First-principles data

formula & system & theory & remark & result \\
\hline
HfO$_{2}$($\bar{1}$11) (monoclinic, clean surface) & surface O atom (bonded to Hf, and to Hf of the adsorbate; 0.4 Å above the adsorbate-free surface's top heavy atom) beside the adsorbed product of the step HfCl3* → HfCl2* + Cl* (earlier: HfCl4 dissociates at its bond to Cl), surface coverage 0.76 nm⁻² & PBEsol ΔSCF on r2SCAN+rVV10 geometries & its lab check passed, but had no case like this; the product may have lower forms & O 1s core ionization energy (relative to the vacuum level of the surface with no adsorbate, calibrated using one experimental peak) 535.12 eV; binding energy offset of the oxygen 1s photoemission peak from the substrate's own peak -0.53 eV \\
α-cristobalite SiO2(101) with 4.9 single silanols per nm² & surface O atom (bonded to H and Si, and to Mg of the adsorbate; 0.1 Å below the adsorbate-free surface's top heavy atom) beside the adsorbed product of the step Mg-O-H* + Hf(NMe2)4 → Mg-O-Hf(NMe2)3* + HNMe2 (earlier: MgCp2 binds at O-H and loses Cp as CpH, then H2O replaces the grafted group's Cp with OH, releasing CpH), coverage 0.61 per nm² & r2SCAN ΔSCF on r2SCAN+rVV10 geometries & its lab check passed, but had no case like this; the product may have lower forms & O 1s core ionization energy (relative to the vacuum level of the surface with no adsorbate, calibrated using one experimental peak) 539.59 eV; binding energy offset of the oxygen 1s photoemission peak from the substrate's own peak 1.62 eV; initial-state component of the O 1s binding energy shift with respect to the substrate line 1.30 eV; core-hole screening contribution to the O 1s BE shift relative to the substrate signal 0.32 eV \\
amorphous Al2O3 with 7.2 OH per nm² & surface O atom (bonded to 3 Al; 3.3 Å below the adsorbate-free surface's top heavy atom) beside reacted Ta(NMe2)5 (turned into C10H31N5Ta (with H from the slab, on O)), coverage 0.45 per nm² & r2SCAN ΔSCF on r2SCAN+rVV10 geometries & its lab check passed, but had no case like this; one small patch, and a learned potential made the glass; the surface is metastable, as it has a lower form; other products may be lower & O 1s core ionization energy (relative to the vacuum level of the surface with no adsorbate, calibrated using one experimental peak) 536.61 eV; binding energy offset of the oxygen 1s photoemission peak from the substrate's own peak 0.58 eV; initial-state component of the O 1s binding energy shift with respect to the substrate line 0.62 eV; core-hole screening contribution to the O 1s BE shift relative to the substrate signal -0.04 eV \\